Calculated properties

* F occupying the oxygen site in underdense a-InGaZnO4 (ρ = 4.75 g cm⁻³), where the host O had bonds of 1.86 Å to Ga and 1.96, 2.00 and 2.07 Å to Zn, Fermi level at the bottom of the conduction band, with respect to 1/2 F2 and 1/2 O2: HSE06 (relaxed in HSE06) (remark: a learned potential made the glass; not checked against measurements; one site in one model) energy required to form the defect in charge state +1 -0.16 eV, energy required to form the defect in charge state -1 0.58 eV
* O_i defect in amorphous In-Ga-Zn oxide, cation ratio In:Ga:Zn = 3:1:2, at a site where it rests at charge 0 as a peroxide ion, with O bonded to Ga at 1.95 Å, Zn at 2.38 Å, and O bonded to Zn at 1.98 Å, In at 2.40 Å, In at 2.50 Å, Fermi level at the conduction band minimum, against ½O2: HSE06 (relaxed in HSE06) (remark: a learned potential made the glass; not checked against measurements, and a related check on crystals missed; one site in one model; includes a lasting rearrangement of the glass) energy required to form the defect in charge state -1 0.27 eV, energy required to form the defect in charge state -2 -0.83 eV
* oxygen vacancy in 3:2:1 amorphous In-Ga-Zn oxide (In:Ga:Zn cation ratio), site average, EF at the conduction-band edge, referenced to ½O2: HSE06 (relaxed in HSE06) (remark: a learned potential made the glass; not checked against measurements; some of its traps are shallow in r2SCAN, and may ionise in a larger cell) energy required to form the defect in charge state 0 3.54 eV
* star-C4 adsorbed on Al-terminated Al3Ti(110), star-C4: three bare carbon atoms around a fourth: rev-vdW-DF2 (remark: this method missed its lab check) ΔE_form (ref. CH4(g) and H2(g)) 7.20 eV
* C2H5/Mo(321): optB88-vdW//rev-vdW-DF2 (remark: the same calculation in rev-vdW-DF2 missed its lab check) ΔE_form (ref. CH4(g) and H2(g)) 0.22 eV
* Si-terminated IrSi(011) slab (axes b < a < c) carrying adsorbed CH2CHCH2: rev-vdW-DF2 (remark: this method missed its lab check) ΔE_form (ref. CH4(g) and H2(g)) 1.86 eV
* CH2OH adsorbed on Al-terminated γ-TiAl(110): r2SCAN+rVV10//rev-vdW-DF2 (remark: the same calculation in rev-vdW-DF2 missed its lab check; the slab's lower magnetic state isn't used) formation energy taking CH4(g), H2O(g) and H2(g) as reference states 1.17 eV
* Rh(CH3C(O)CHC(CH2)O)(C2H4)2/Rh(111): rev-vdW-DF2 (remark: this method missed its lab check) E_f (vs. Rh(s), CH4(g), H2O(g), H2(g)) 7.80 eV